DFT results

According to r²SCAN, H_i at the PtSi(110)/Si(111) interface (sheet concentration of 1.3×10¹⁴ atoms/cm²) (remark: another sort of site lies lower; a lone dopant may differ; an idealized interface; this method failed its lab check) has a segregation energy from bulk Si of -1.41 eV, a segregation energy from bulk PtSi of -1.15 eV, a partitioning energy (bulk PtSi minus bulk Si) of -0.26 eV and an electron Schottky barrier height shift, doped minus undoped of 0.12 eV.
According to r²SCAN, S in place of Ge or Si at the interface of NiSi0.5Ge0.5(010) on Si0.5Ge0.5(001) (0.81×10¹⁴ per cm²) (remark: an idealized interface; this method failed its lab check) has a segregation energy from bulk Si₀.₅Ge₀.₅ of -1.72 eV, a segregation energy from bulk NiSi₀.₅Ge₀.₅ of -0.71 eV and an electron Schottky barrier height shift, doped minus undoped of -0.01 eV.
According to HSE06, NiSi₂(001)/Si(001) interface with Ge substituted for Si (sheet concentration of 1.69×10¹⁴ atoms/cm²) (remark: an idealized interface; the same calculation in r2SCAN failed its lab check) has a segregation energy from bulk Si of 0.00 eV, a segregation energy from bulk NiSi₂ of -0.48 eV, a partitioning energy (bulk NiSi₂ minus bulk Si) of 0.47 eV and an electron Schottky barrier height shift, doped minus undoped of -0.01 eV.
According to HSE06, the As-on-Ge or As-on-Si substitutional defect at the interface of SiO₂ on (001) Si₀.₇₅Ge₀.₂₅ (sheet concentration of 1.66×10¹⁴ atoms/cm²) (remark: a nearly equal site gives another shift; an idealized interface; this method failed its lab check) has a segregation energy from bulk Si₀.₇₅Ge₀.₂₅ of 0.11 eV.
According to r²SCAN, P in place of Si at the interface of ZrSi2(010) on Si(001) (1.69×10¹⁴ per cm²) (remark: the contact is strongly strained; an idealized interface; this method failed its lab check) has a segregation energy from bulk Si of -0.63 eV, a segregation energy from bulk ZrSi₂ of 0.03 eV and a partitioning energy (bulk ZrSi₂ minus bulk Si) of -0.66 eV.
According to r²SCAN, N segregated on the Si site at the C49-TiSi₂(021)/Si(110) contact interface (sheet concentration of 1.19×10¹⁴ atoms/cm²) (remark: another sort of site lies lower; the contact is strongly strained; the reference site may not be converged; a lone dopant may differ; an idealized interface; this method failed its lab check) has a segregation energy from bulk Si of -2.09 eV, an interface segregation energy relative to bulk C49-TiSi₂ of -1.94 eV and a ΔE_partition (Si → C49-TiSi₂) of -0.15 eV.
According to HSE06, Sb in place of Ge or Si at the interface of NiSi0.5Ge0.5(10-1) on Si0.5Ge0.5(111) (1.88×10¹⁴ per cm²) (remark: a nearly equal site gives another shift; an idealized interface; the same calculation in r2SCAN failed its lab check) has a segregation energy from bulk Si₀.₅Ge₀.₅ of -1.05 eV, a segregation energy from bulk NiSi₀.₅Ge₀.₅ of -0.48 eV, a partitioning energy (bulk NiSi₀.₅Ge₀.₅ minus bulk Si₀.₅Ge₀.₅) of -0.57 eV and an electron Schottky barrier height shift, doped minus undoped of -0.05 eV.
At the HSE06 level, P substituting for N at the Pt(001)/GaN(0001) interface (sheet concentration of 1.42×10¹⁴ atoms/cm²) (remark: a lone dopant may differ; an idealized interface; the same calculation in r2SCAN failed its lab check on Si and Ge) shows a segregation energy from bulk GaN of -2.56 eV.
At the r²SCAN level, P substituting for As at the Al₀.₅Ga₀.₅As/GaAs(001) heterointerface (sheet concentration of 0.78×10¹⁴ atoms/cm²) shows a segregation energy from bulk GaAs of -0.06 eV, a segregation energy from bulk Al₀.₅Ga₀.₅As of 0.00 eV and a band offset shift (Al₀.₅Ga₀.₅As − GaAs) of 0.00 eV.
At the r²SCAN level, the La-on-Ge or La-on-Si substitutional defect at the interface of SiO₂ on (001) Si₀.₅Ge₀.₅ (sheet concentration of 0.81×10¹⁴ atoms/cm²) (remark: an idealized interface; this method failed its lab check) shows a segregation energy from bulk Si₀.₅Ge₀.₅ of -3.37 eV.
According to HSE06, an interstitial hydrogen atom at the interface of In₀.₅Al₀.₅As grown on (001)-oriented In₀.₅Ga₀.₅As (sheet concentration of 1.44×10¹⁴ atoms/cm²) has a segregation energy from bulk In₀.₅Ga₀.₅As of 0.02 eV, a segregation energy from bulk In₀.₅Al₀.₅As of -0.24 eV and a partitioning energy (bulk In₀.₅Al₀.₅As minus bulk In₀.₅Ga₀.₅As) of 0.26 eV.
According to r²SCAN, Bi impurity on the Si site at the interface between C54-phase TiSi₂(010) and Si(001) (sheet concentration of 0.67×10¹⁴ atoms/cm²) (remark: the contact is strongly strained; the reference site may not be converged; an idealized interface; this method failed its lab check) has a segregation energy from bulk Si of -1.10 eV and an energy change on moving the dopant from bulk C54-phase TiSi₂ to the interface of -1.13 eV.
According to r²SCAN, an interstitial copper atom at the interface of In₀.₅Ga₀.₅As grown on (001)-oriented InP (sheet concentration of 0.72×10¹⁴ atoms/cm²) has a segregation energy from bulk InP of -0.03 eV and a segregation energy from bulk In₀.₅Ga₀.₅As of -0.02 eV.
According to r²SCAN, P segregated on the Si site at the C49-TiSi₂(131)/Si(111) contact interface (sheet concentration of 1.3×10¹⁴ atoms/cm²) (remark: the reference site may not be converged; an idealized interface; this method failed its lab check) has a segregation energy from bulk Si of -1.23 eV, an interface segregation energy relative to bulk C49-TiSi₂ of -0.93 eV and a ΔE_partition (Si → C49-TiSi₂) of -0.31 eV.
According to r²SCAN, substitutional Ge on the Ga site at the Au(001)/β-Ga₂O₃(100) interface (sheet concentration of 2.83×10¹⁴ atoms/cm²) (remark: a lone dopant may differ; an idealized interface; this method failed its lab check on Si and Ge) has a ΔE_seg (bulk β-Ga₂O₃ → interface) of -0.65 eV and an electron Schottky barrier height shift, doped minus undoped of 0.14 eV.
At the r²SCAN level, an interstitial copper atom at the interface of AlAs grown on (001)-oriented GaAs (sheet concentration of 1.56×10¹⁴ atoms/cm²) shows a segregation energy from bulk GaAs of -0.16 eV, a segregation energy from bulk AlAs of 0.00 eV and a partitioning energy (bulk AlAs minus bulk GaAs) of -0.17 eV.